Calculated properties

Within HSE06 hybrid DFT, tetragonal magnesium oxide (P4_2/mnm) is found to have a calculated smallest direct gap of 5.129 eV. In experiments on MgO (Fm-3m), the band gap is 7.7 eV (direct, optical).